Crystal  Symmetry  Case  Theory  Remark  Result  observed
rhombohedral indium gallium aluminum phosphide (In2Ga2AlP5)  #160  (11-20) surface, t_film = 8.0 Å  DFT-PBE  -  theoretical minimum direct energy gap 1.608 eV  -
Sb4S3Te3  -  substitutional Sn on the Sb site (site 2 of 2) in a sheet, 1 of 8 replaced  PBE+D3  doubtful: it includes the strain energy of another functional's geometry  substitution energy -0.2 eV  -
Heusler FeCo2In(110) slab  -  t_film = 4.2 Å  DFT-PBE  doubtful: it includes the strain energy of another functional's geometry  surface energy γ 1.7 J m-2  -
K2NiF4-type barium orthostannate(001) slab  -  t_film = 13.3 Å  vdW-DF-cx  -  conduction band minimum below the vacuum level 1.1 eV  -
trigonal cadmium zinc telluride (CdZnTe2)  #156  (11-20) surface, t_film = 6.7 Å  DFT-PBE  -  conduction band minimum below the vacuum level 3.6 eV  -
Mo2SeTe3  Pm  Bi substituting for Te (site 3 of 6), 16.7% Bi  r²SCAN+D3(BJ)  -  density of states within about 0.4 eV of the Fermi energy 0.410 states/eV per atom  -
beta-zirconium nitride chloride  -  sheet, 2-layer-thick film  DFT-r2SCAN  -  conduction band minimum below the vacuum level 4.7 eV  -
indium oxide  -  (0001) film, with a thickness of about 10 Å  DFT-PBE  -  ionization potential (IP) 6.4 eV  -
CdCl2-type CoCl2  R-3m  sheet, 3 layers  DFT (LDA)  -  work function Φ 6.4 eV  -
In8Te4Se3S  -  sheet  PBE+D3(BJ)  doubtful: it includes the strain energy of another functional's geometry  mixing energy relative to isostructural In2TeSe and In2TeS sheets -0.558 meV atom⁻¹  -
Ga6N5As  P3m1  neutral Ga vacancy (site 6 of 6), 36-atom cell, from the pure elements  DFT-PBEsol  -  defect formation enthalpy ΔH_f -1.9 eV  -
monoclinic hafnium titanate(001) slab  #12  t_film = 6.5 Å  DFT-PBE  -  surface energy γ 0.5 J m-2  -
Cd2Sn2AsP3  C2  In substituting for Cd, 1 in 8  DFT (LDA)  doubtful: it includes the strain energy of another functional's geometry  substitution energy 0.3 eV  -
tetragonal zirconia(100) slab  -  t_film = 7.2 Å  DFT-PBEsol  -  conduction band minimum below the vacuum level 2.5 eV  ZrO2 (phase not stated): electron affinity 2.5 eV
CuAl2-type Ta2Ni(101) slab  #140  t_film = 7.7 Å  PET-OMat-S (machine-learned potential)  -  surface energy γ 2.6 J m-2  -
orthorhombic Ru2PAs  #31  -  DFT-PBEsol  -  lowest optical-branch frequency at the BZ center (negative for an imaginary mode) 90.24 cm^-1  -